Computed values

HISS predicts that oxygen-vacancy–chlorine complex near the interface of an amorphous ZrO2 film on amorphous Al2O3 (z = 0.1 Å into amorphous Al2O3, with z = 0 at interface 1) (remark: one site in one model; not checked against measurements) has an Eb(Cl) at constant q = +1 (vs. free Cl atom, Eb > 0 means bound) of 4.41 eV, an Eb(Cl) at constant q = 0 (vs. free Cl atom, Eb > 0 means bound) of 3.40 eV, an Eb(Cl) at constant q = -1 (vs. free Cl atom, Eb > 0 means bound) of 2.95 eV and a binding energy of Cl relative to a free Cl atom (positive if bound), Fermi level at the CBM of amorphous ZrO2 of 2.95 eV.
r2SCAN gives a C dangling bond (backed by three Si, a C adatom over a second-layer C) with added Cl near the interface of SiO2 on the polar faces of 4H-SiC (depth 0.4 Å in a-SiO2 from interface 1, on Si-face 4H-SiC (0001)) (remark: one site in one model; the site was built around H, so may be tight; a lower structure may be missing; a nearby site is lower; a lower state of another sort isn't counted; not checked against measurements) an Eb(Cl) at constant q = +1 (vs. free Cl atom, Eb > 0 means bound) of 0.72 eV.
HSE06 gives a Ge dangling bond (backed by three Si) with added Cl near the interface of SiO2 on relaxed Si0.75Ge0.25(001) (0.6 Å into the Si0.75Ge0.25 from interface 2) (remark: one site in one model; the site was built around H, so may be tight; a lower structure may be missing; not checked against measurements) an Eb(Cl) at constant q = 0 (vs. free Cl atom, Eb > 0 means bound) of 3.08 eV, a chlorine binding energy referenced to the free atom (Fermi energy at the Si0.75Ge0.25 valence-band maximum, positive if favourable) of 3.08 eV, a binding energy with respect to free atomic chlorine for a mid-gap Fermi level in Si0.75Ge0.25 (positive means favourable) of 2.89 eV and a Cl removal energy referenced to the free atom at EF = Ev + Eg of Si0.75Ge0.25 (positive if bound) of 2.39 eV.
r2SCAN gives a regular Si-Si bond + Cl near the SiO2/Si(001) interface (model 3) (Si side of interface 1, d = 1.6 Å) (remark: one site in one model; the passivant doesn't stay bonded at the defect; the defect moves or rebonds away from this site; not checked against measurements) an Eb(Cl) at constant q = +1 (vs. free Cl atom, Eb > 0 means bound) of 2.86 eV.
r2SCAN predicts that the Si_2Ge≡Ge• dangling bond with added Cl, near the SiO2/relaxed Si0.5Ge0.5(001) interface (within Si0.5Ge0.5, 1.4 Å from interface no. 1) (remark: one site in one model; the site was built around H, so may be tight; a lower structure may be missing; not checked against measurements) has an Eb(Cl) at constant q = 0 (vs. free Cl atom, Eb > 0 means bound) of 2.96 eV, a chlorine binding energy referenced to the free atom (Fermi energy at the Si0.5Ge0.5 valence-band maximum, positive if favourable) of 2.96 eV, a binding energy with respect to free atomic chlorine for a mid-gap Fermi level in Si0.5Ge0.5 (positive means favourable) of 2.96 eV and a Cl removal energy referenced to the free atom at EF = Ev + Eg of Si0.5Ge0.5 (positive if bound) of 2.74 eV.